According to r²SCAN + T-matrix, a Ru substitutional on Si in 3C-carborundum (uncharged) (remark: not checked against measurements) has a frequency of the lowest phonon-scattering resonance, sharp or broad, determined from scattering phase shifts of 4.5 THz.
According to r²SCAN + T-matrix, a Pt substitutional on In in bixbyite diindium trioxide (In position of site symmetry S6, defect charge +1) (remark: not checked against measurements; the defect's scattering is probably a little low; a charged defect's resonance can depend on the cell's size) has a frequency of the lowest phonon-scattering resonance, sharp or broad, determined from scattering phase shifts of 3.7 THz.
At the PBEsol (partly with r²SCAN force constants) + T-matrix level, interstitial Mg in zinc-blende GeSi (F-43m) (ordered model, charge +2) (remark: not checked against measurements; the real, disordered material conducts heat much less well) shows a frequency of the lowest phonon-scattering resonance, sharp or broad, determined from scattering phase shifts of 4.4 THz.